Calculated properties

a-SiO2 (4.1 OH/nm²), C atom (in C7H8OSi; bonded to 3 H and O) of the adsorbed product of the step O-H* + O-SiPh(OMe)2* → (O)2SiPh(OMe)* + MeOH (earlier: SiPh(OMe)3 binds at O-H and loses OMe as MeOH), 0.69 nm⁻² coverage
functional: r2SCAN ΔSCF on r2SCAN+rVV10 geometries
remark: not checked against measurements; one small patch, and a learned potential made the glass; the surface is metastable, as it has a lower form; the product may have lower forms
core-level C 1s binding-energy shift (relative to C bonded to 3 H and O in gaseous SiPh(OMe)3): 0.14 eV
initial-state part of the C 1s shift (relative to C bonded to 3 H and O in gaseous SiPh(OMe)3): 0.77 eV
final-state (screening) part of the C 1s shift (relative to C bonded to 3 H and O in gaseous SiPh(OMe)3): -0.63 eV